Calculated properties

detailed balance with unit sticking on rev-vdW-DF2 run on Al(N(CH3)2)2I adsorbed on Al/Cu-terminated θ-CuAl2(101) (remark: this method missed its lab check on binding energies) finished: log10 k_des (s⁻¹) at 200 °C = -5.8, log10 k_des (s⁻¹) at 300 °C = -1.3, log10 k_des (s⁻¹) at 400 °C = 1.8
detailed balance with unit sticking on RPBE//rev-vdW-DF2 run on CH2CHCCH* on Al-terminated NiAl(100) (remark: the same calculation in rev-vdW-DF2 missed its lab check on binding energies) finished: log10 k_des (s⁻¹) at 200 °C = -10.6, log10 k_des (s⁻¹) at 300 °C = -5.4, log10 k_des (s⁻¹) at 400 °C = -1.8
detailed balance with unit sticking on RPBE//rev-vdW-DF2 run on CuI adsorbed on Al/Cu-terminated η2-CuAl(001) (axes b < c < a) (remark: the same calculation in rev-vdW-DF2 missed its lab check on binding energies) finished: log10 k_des (s⁻¹) at 200 °C = -10.8, log10 k_des (s⁻¹) at 300 °C = -6.1, log10 k_des (s⁻¹) at 400 °C = -2.9